When an atomically thin sheet of SbSe in C2/m (1 layer) is calculated with r2SCAN+D3(BJ), the electronic density of states near the Fermi level (within about 0.2 eV) is 0.016 states/eV per atom.

We ran HSE on a (110)-cut slab of MgNbCo$_{2}$ (about 11 Å thick, with Ga for the outermost Mg) and found that its net spin moment is 0.53 μ_B/atom.

We ran DD-RSH-CAM on substitutional Ge on the B site in Be$_{2}$H$_{4}$BNO$_{3}$F$_{2}$ in R3 (1 in 4) and found that its calculated E$_{LUMO}$ − E$_{HOMO}$ is 5.640 eV, its total spin magnetic moment of the cell is 1 μ_B and its largest on-site spin moment is 0.152 μ_B.

We ran GGA-PBEsol on the (110) facet of CaMgLa$_{2}$ in P4/mmm (11.3 Å film) and found that its electronic density of states near the Fermi level (within about 0.2 eV) is 1.326 states/eV per atom.

We ran revTPSS on an atomically thin sheet of Pd$_{2}$Se$_{3}$ in Cmcm (3 layers) and found that its E$_{vac}$ − E$_{CBM}$ is 4.45 eV.

We ran GGA-PBEsol on Ti2AgAuZn4 in P4/mmm and found that its electronic density of states near the Fermi level (within about 0.4 eV) is 0.893 states/eV per atom.

We ran r²SCAN on the (110) facet of lithium aluminum telluride (LiAlTe$_{2}$) in I$\bar{4}$2d (20.2 Å film) and found that its ionisation energy is 5.93 eV.

We ran GGA-PBEsol on ordered Ta$_{0.75}$Nb$_{0.25}$Au$_{2}$ in Immm and found that its bulk elastic modulus is 215 GPa.